Calculated properties

We ran r2SCAN+rVV10//rev-vdW-DF2 on an adlayer of PF3 on Ir(111) (1.03 nm² cell) and found that its mean adsorption energy per adsorbate (negative if bound) (1.0 per nm²) is -2.50 eV, its mean adsorption energy per adsorbate (negative if bound) (1.9 per nm²) is -2.50 eV, its mean adsorption energy per adsorbate (negative if bound) (2.9 per nm²) is -2.51 eV, its mean adsorption energy per adsorbate (negative if bound) (3.9 per nm²) is -2.52 eV, its mean adsorption energy per adsorbate (negative if bound) (4.8 per nm²) is -2.33 eV and its mean adsorption energy per adsorbate (negative if bound) (5.8 per nm²) is -2.16 eV. When NH3 on CoSi2(110) with mixed Co/Si termination (slab cell with a surface area of 1.21 nm²) is calculated with rev-vdW-DF2 (remark: not checked against measurements), the mean adsorption energy per adsorbate (negative if bound) (0.8 per nm²) is -1.03 eV, the mean adsorption energy per adsorbate (negative if bound) (3.3 per nm²) is -0.85 eV and the mean adsorption energy per adsorbate (negative if bound) (4.9 per nm²) is -0.68 eV. When surface-bound CH3 on the (111) facet of rhodium (slab cell with a surface area of 1.01 nm²) is calculated with rev-vdW-DF2 (remark: a forced packing, past saturation), the mean adsorption energy per adsorbate (negative if bound) (10.9 per nm²) is -1.59 eV and the mean adsorption energy per adsorbate (negative if bound) (11.9 per nm²) is -1.40 eV. When surface-bound CH3 on the (111) facet of copper (slab cell with a surface area of 0.9 nm²) is calculated with rev-vdW-DF2, the mean adsorption energy per adsorbate (negative if bound) (8.9 per nm²) is -1.51 eV and the mean adsorption energy per adsorbate (negative if bound) (10.0 per nm²) is -1.43 eV. When an adlayer of NO on N-terminated ε-TaN(10-11) (1.12 nm² cell) is calculated with r2SCAN+rVV10//rev-vdW-DF2 (remark: not checked against measurements), the mean adsorption energy per adsorbate (negative if bound) (4.5 per nm²) is -3.99 eV. We ran rev-vdW-DF2 on NH3 on RhAl(110) with mixed Al/Rh termination (slab cell with a surface area of 1.01 nm²) (remark: not checked against measurements) and found that its mean adsorption energy per adsorbate (negative if bound) (1.0 per nm²) is -0.85 eV, its mean adsorption energy per adsorbate (negative if bound) (2.0 per nm²) is -0.84 eV, its mean adsorption energy per adsorbate (negative if bound) (3.0 per nm²) is -0.73 eV, its mean adsorption energy per adsorbate (negative if bound) (4.0 per nm²) is -0.67 eV and its mean adsorption energy per adsorbate (negative if bound) (4.9 per nm²) is -0.61 eV. When Si-terminated hexagonal MoSi2(10-11) with an adsorbed layer of C6H6 (slab cell with a surface area of 1.07 nm²) is calculated with rev-vdW-DF2 (remark: not checked against measurements; the surface itself rearranges; at best metastable in rev-vdW-DF2; a forced packing, past saturation), the mean adsorption energy per adsorbate (negative if bound) (3.7 per nm²) is 0.50 eV. When an adlayer of CO on W(110) (1.14 nm² cell) is calculated with optB88-vdW//rev-vdW-DF2 (remark: at best metastable in rev-vdW-DF2; a forced packing, past saturation), the mean adsorption energy per adsorbate (negative if bound) (18.4 per nm²) is -0.80 eV. When CO on HfN(100) with mixed Hf/N termination (slab cell with a surface area of 1.03 nm²) is calculated with r2SCAN+rVV10//rev-vdW-DF2 (remark: not checked against measurements), the mean adsorption energy per adsorbate (negative if bound) (1.0 per nm²) is -1.40 eV, the mean adsorption energy per adsorbate (negative if bound) (3.9 per nm²) is -1.27 eV, the mean adsorption energy per adsorbate (negative if bound) (5.8 per nm²) is -1.26 eV, the mean adsorption energy per adsorbate (negative if bound) (7.8 per nm²) is -1.25 eV, the mean adsorption energy per adsorbate (negative if bound) (9.7 per nm²) is -1.24 eV and the mean adsorption energy per adsorbate (negative if bound) (10.7 per nm²) is -1.16 eV. We ran RPBE//rev-vdW-DF2 on surface-bound CO on the (0001) facet of ruthenium (slab cell with a surface area of 1.02 nm²) and found that its mean adsorption energy per adsorbate (negative if bound) (12.8 per nm²) is -1.13 eV and its mean adsorption energy per adsorbate (negative if bound) (15.7 per nm²) is -0.73 eV. When an adlayer of iPr-dad on Ni-terminated δ-Ni2Si(100) (axes b < a < c) (1.57 nm² cell, iPr-dad: 1,4-diisopropyl-1,4-diazabutadiene) is calculated with RPBE//rev-vdW-DF2 (remark: not checked against measurements), the mean adsorption energy per adsorbate (negative if bound) (0.6 per nm²) is -0.35 eV, the mean adsorption energy per adsorbate (negative if bound) (1.3 per nm²) is -0.24 eV and the mean adsorption energy per adsorbate (negative if bound) (2.5 per nm²) is 1.07 eV. We ran RPBE//rev-vdW-DF2 on surface-bound NO on the (321) facet of molybdenum (slab cell with a surface area of 1.11 nm²) (remark: at best metastable in rev-vdW-DF2) and found that its mean adsorption energy per adsorbate (negative if bound) (0.9 per nm²) is -2.79 eV and its mean adsorption energy per adsorbate (negative if bound) (3.6 per nm²) is -2.93 eV. When NO on γ-phase TiAl(110) with Al termination (slab cell with a surface area of 1.37 nm²) is calculated with optB88-vdW//rev-vdW-DF2 (remark: not checked against measurements), the mean adsorption energy per adsorbate (negative if bound) (0.7 per nm²) is -3.94 eV and the mean adsorption energy per adsorbate (negative if bound) (2.9 per nm²) is -3.70 eV. We ran r2SCAN+rVV10//rev-vdW-DF2 on an adlayer of tmeda on Co/Si-terminated CoSi(100) (1.17 nm² cell, tmeda: tetramethylethylenediamine) (remark: not checked against measurements; the slab's lower magnetic state isn't used) and found that its mean adsorption energy per adsorbate (negative if bound) (0.9 per nm²) is -2.29 eV, its mean adsorption energy per adsorbate (negative if bound) (1.7 per nm²) is -1.82 eV and its mean adsorption energy per adsorbate (negative if bound) (2.6 per nm²) is -1.35 eV. When surface-bound AlCl on the (111) facet of nickel (slab cell with a surface area of 0.85 nm²) is calculated with rev-vdW-DF2 (remark: not checked against measurements; lies above a mixture of thinner and denser layers in rev-vdW-DF2), the mean adsorption energy per adsorbate (negative if bound) (2.4 per nm²) is -2.97 eV. When an adlayer of C2H4 on Si-terminated IrSi(011) (axes b < a < c) (1.57 nm² cell) is calculated with optB88-vdW//rev-vdW-DF2 (remark: not checked against measurements; at best metastable in rev-vdW-DF2; a forced packing, past saturation), the mean adsorption energy per adsorbate (negative if bound) (7.0 per nm²) is -0.58 eV.